Simulation summary

Formula, Space group, System, Functional, Remark, Result
AlP (space group F-43m) doped with 7.6×10²⁰ cm⁻³ Ge occupying 3.12% of the Al sublattice, -, "periodic neutral impurities, r2SCAN lattice of the undoped host, spin-orbit coupling neglected", DFT (r2SCAN), not checked against measurements; its carriers are neither clearly free nor bound, dopant-induced VB edge shift (host-core reference) -0.026 eV; band-unfolding weight of the VBM state 99 %; proportion of the VBM wavefunction residing on Ge 0.5 %; doping-induced conduction band edge shift (aligned at the host cores) -0.034 eV; spectral weight P_Km(k) of the conduction band edge state 99 %; Ge character at the bottom of the conduction band 3.7 %
AlH(CH3)2* → AlH(CH3)* + CH3* on Al/Sc-terminated Al3Sc(111) with 10.3 Sc/nm² preadsorbed, -, 1.16 nm² surface supercell, rev-vdW-DF2, this method missed its lab check on clean surfaces' barriers; the program warned about an electronic state; the clean surface's value is doubtful; further bonds break past the saddle, "transition-state destabilisation relative to the clean surface, both energies referenced to the gas (positive = less stable) -1.31 eV"
a-Ga-Zn-O (cation ratio Ga:Zn = 2:1), -, "O atom (bonded to 2 Ga and 1 Zn; 2.47 Å from the defect) at interstitial H (charge -1; as H on metal; nearest metals Ga at 1.6 Å, Zn at 2.1 Å, Ga at 2.3 Å, Ga at 2.9 Å and Ga at 3.1 Å)", HSE06 on r²SCAN geometries, such values missed their lab check; a learned potential made the glass; usually not the lowest form at this charge; includes a lasting rearrangement of the glass, ¹⁷O quadrupole coupling C_Q (eQV_zz/h) 5.63 MHz
rhombohedral perovskite AlLaO3, -, "(V_Al–H_i) defect complex, charge -2, atom: O with 1 Al at 1.81 Å and 4 La at 2.39 to 2.77 Å, 2.0 Å from the defect", PBEsol ΔSCF on r²SCAN geometries, such values missed their lab check, O 1s binding energy shift with respect to the pristine bulk -1.05 eV
ZrHfO4, Pc, "Co_Hf defect, polar orthorhombic phase, Hf and Zr in alternate (001) planes, charge 0, spin 5/2, about C1 symmetry, nucleus: Hf with 7 O at 2.01 to 2.35 Å, 3.97 Å from the atom with the most spin", PBEsol on HSE06 geometries, "a lower, rearranged state exists", atomic spin population (Voronoi partitioning) -0.002 electrons
hydroxyl-covered monoclinic ZrO2(-111) with a bridging OH density of 4.5 × 10¹⁴ cm⁻², -, "F atom (bonded to C, and to Zr of the surface) of intact adsorbed hexafluorobutadiene, surface coverage 0.75 nm⁻²", PBEsol ΔSCF on r²SCAN+rVV10 geometries, not checked against measurements, F 1s core-level shift relative to F bonded to C in gas-phase C4F6 (heavy-atom neighbor at 1.31 Å) -3.39 eV
β-Si3N4, P6_3/m, "Ir_i defect, charge -2, spin 1/2, about C3h symmetry, nucleus: Si with 4 N at 1.73 to 1.75 Å, 3.09 Å from the atom with the most spin, mean of 6 alike", hybrid DFT (HSE06), this charge is never the stable one; the isotropic part lacks core polarization, ²⁹Si HFC A_xx (principal value of smallest magnitude) 1.47 MHz; ²⁹Si principal hyperfine coupling constant (intermediate in magnitude) 2.43 MHz; silicon-29 hyperfine interaction along the principal axis of strongest coupling 2.54 MHz
"SiO2(101) (α-cristobalite, 4.9 single silanols/nm²)", -, "reaction Mg-O-H* + ZnEt2 → Mg-O-ZnEt* + C2H6 (next cycle's ligand exchange; following O-H* + MgCp2 → O-Mg(C5H5)* + CpH and then O-Mg(C5H5)* + H2O → O-Mg(OH)* + CpH; the grafted Mg is bonded to two O and one OH of the surface), 1.63 nm² surface cell", r²SCAN+rVV10, not checked against measurements; other bonds change too; the starting surface has a lower form, E(separated products) − E(separated reactants) -2.34 eV; E(adsorbed products before desorption) − E(separated reactants) -2.52 eV; gaseous product desorption energy 0.18 eV
clean Ir(111), -, "band of the C-H stretch of CH3 bonded to N (the 2nd highest in wavenumber of 3 such; one mode per cell) at the reacting site before the step NMe2* + H* → HNMe2 (earlier: HNMe2 dissociates at a bond to H), 1.0 nm² supercell", r²SCAN+rVV10, not checked against measurements, IR intensity per cell with the field normal to the surface 1.5 km/mol
"2H-MoS2:P (P63/mmc, [P] = 5.8×10²⁰ cm⁻³, 1.56% of S sites)", -, "layered bulk, neutral dopants in a periodic supercell, undoped r2SCAN+rVV10 lattice parameters, without SOC", LAK on r²SCAN+rVV10 geometries, the same calculation in HSE06 missed its lab check, "Drude effective mass for an equal density of holes in the rigid bands of the undoped host 0.836 mₑ; ħω_p (unscreened, undoped host in the RBA, equal hole density) 0.975 eV"
a-Ga-Zn-O (cation ratio Ga:Zn = 1:1), -, "Ga atom (bonded to 4 O; 3.54 Å from the defect) at an O vacancy (charge 0; the missing O was bonded to 2 Ga and 1 Zn; nearest metals Ga at 1.4 Å, Zn at 1.9 Å, Ga at 2.0 Å, Ga at 3.3 Å and Ga at 3.4 Å)", DFT (r2SCAN), such values missed their lab check; a learned potential made the glass, ⁷¹Ga C_Q -9.8 MHz; asymmetry parameter of the nuclear quadrupole interaction 0.80
4H-SiC/SiO2 heterostructure formed on the polar faces, -, C atom (bonded to 4 Si at 1.87 to 1.97 Å; 3.1 Å from the defect's centre; 1.3 Å into the 4H-SiC from the interface at the Si face (0001) of 4H-SiC) at a C vacancy (charge +2; 3.8 Å into the 4H-SiC from the interface at the Si face (0001) of 4H-SiC) in a stack, r²SCAN ΔSCF on HSE06 geometries, atoms' shifts narrowly missed their lab check; one small model of the interface, C 1s BE shift (reference: mean peak position inside defect-free 4H-SiC) 1.13 eV
W on Hf's site near the interface of amorphous HfO2 on monolayer WS2, -, "2.8 Å into the amorphous HfO2 from interface 1, at a site bonded to 6 O", HISS, one site in one model; not converged with the cell's size; the same calculation in HSE06 missed its lab check, effective correlation energy U for defect charge q = +1 1.31 eV
SiH3N(CH3)2 adsorbed on Ru/Si-terminated CsCl-type RuSi(110) precovered with 14.4 Si per nm², -, 0.97 nm² cell, RPBE//rev-vdW-DF2, the same calculation in rev-vdW-DF2 missed its lab check on clean surfaces; it may split as it lands; it binds differently on the clean surface, shift in adsorption energy vs. the clean surface (positive if weaker) 1.18 eV
ZnMgO2, Pmc2_1, "Pb_Zn defect, ordered phase of the alloy", hybrid DFT (HSE06), -, nearest-neighbor Pb-O distance (charge state +2) 2.05 angstrom; off-centre displacement of the Pb atom at charge +2 0.08 angstrom; nearest-neighbor Pb-O distance (charge state +1) 2.17 angstrom; off-centre displacement of the Pb atom at charge +1 0.03 angstrom; nearest-neighbor Pb-O distance (charge state 0) 2.27 angstrom; off-centre displacement of the Pb atom at charge 0 0.02 angstrom
HfSiO4, I41/amd, "N on O's site, net spin 1 μB at charge +4 and 2 μB at charge +3", DD-r²SCAN, it has rearranged away from the named sites; the same atoms are lower as another defect; one charge is never the lowest (negative U); the spin is unsure; one vibration describes it poorly; such values missed their lab check, "effective phonon energy at charge +4, +4/+3 configuration coordinate 63 meV; Huang-Rhys parameter for charge state +3, from the relaxed geometry of charge state +4 7.9; effective phonon energy at charge +3, +4/+3 configuration coordinate 55 meV; emission FWHM at 0 K for electron capture in charge state +4 0.42 eV"
wurtzite-type AlN with indium substituted on 16.7% and gadolinium on 16.7% of the cation sites, -, "no applied stress, one quasirandom Al32In8Gd8N48 supercell, lowest-energy route found for polarity inversion of 48 f.u., path unconstrained", HSE06 on r²SCAN+rVV10 geometries, 4f levels left out, computed electronic band gap (at the transition state) 3.19 eV
Cl interstitial in amorphous In-Zn-O (In:Zn = 1:5), -, site-averaged value, hybrid DFT (HSE06), a learned potential made the glass; not checked against measurements; a lower hop is often missed; one hop doesn't show how mobile it is, "minimum Cl jump barrier, charge state -1 1.42 eV"
non-crystalline In–Ga–Zn oxide with [In]:[Ga]:[Zn] = 2:1:2, -, "O atom (bonded to 1 Ga and 3 Zn at 1.90 to 2.05 Å), pristine structure from quench run 5", HSE06 on r²SCAN geometries, such values missed their lab check; a learned potential made the glass, ¹⁷O quadrupole coupling C_Q (eQV_zz/h) 3.15 MHz
m-HfO2, -, "(V_O–H_i) defect complex, O site, CN = 3 (Hf), d_avg = 2.08 Å, M = 1 μB (q = 0), 0 μB (q = -1), metastable at q = -1", HISS, "one charge is never the lowest (negative U); one vibration describes it poorly; such barriers missed their lab check, and real ones can be far lower", "classical electron capture barrier at charge 0 from the configuration coordinate diagram 0.15 eV; E_b (Marcus), electron capture, q = 0 0.10 eV"
Si2N2O/Si(001) interface with a nearby oxygen vacancy, -, "at a depth of 2.7 Å in amorphous Si2N2O from interface 1, 2-fold coordinated by Si", hybrid DFT (HSE06), one site in one model; shallow levels aren't counted; the defect moves or rebonds away from this site, thermodynamically stable charge state across the entire band gap of Si 0.00 e
non-crystalline In–Ga–Zn oxide with [In]:[Ga]:[Zn] = 1:1:4, -, "O atom (bonded to 1 In and 2 Zn at 1.92 to 2.07 Å), pristine structure from quench run 6", DFT (r2SCAN), "such values missed their lab check; a learned potential made the glass; the sign means little, as η is near 1", ¹⁷O quadrupole coupling C_Q (eQV_zz/h) -2.83 MHz; asymmetry parameter of the nuclear quadrupole interaction 0.98
"one S atom on free-standing monolayer 1H-WS2 with two S vacancies, one in each face and as close as they can be", -, -, RPBE-D3(0) on r²SCAN+rVV10 geometries, "r2SCAN+rVV10 missed the one such barrier measured; bonds of the sheet break open; only between two bound sites, not for getting free; assumes that the spin changes freely; leaving the opening costs more; changing places with one of the sheet's atoms may be far easier; partly strain, at r2SCAN+rVV10's lattice constant", energy barrier for passing through the sheet from the landing site 3.43 eV
cubic Y2O3, Ia-3, "N on O's site next to a vacancy of Y, charge +1, spin 1/2, on the Y site with 6 O at a mean 2.28 Å, about C1 symmetry, nucleus: Y with 6 O at 2.21 to 2.43 Å and 1 N at 2.87 Å, 2.87 Å from the atom with the most spin", hybrid DFT (HSE06), the isotropic part lacks core polarization, ⁸⁹Y hyperfine A-tensor eigenvalue of smallest magnitude 3.14 MHz; intermediate-magnitude principal component of A(⁸⁹Y) 4.27 MHz; ⁸⁹Y principal hyperfine coupling constant (largest in magnitude) 4.57 MHz